Computed values

Calculations on one Kr atom in a-LaAlO3 with PBE0-D3(BJ) on r2SCAN+rVV10 geometries (remark: not checked against measurements; a learned potential made the glass; in some cells the energy may include a settling of the glass, or counted from a lower form of the glass) yield a solution energy at the lowest site (from the free gas, negative if bound, median over 5 cells) of 0.95 eV.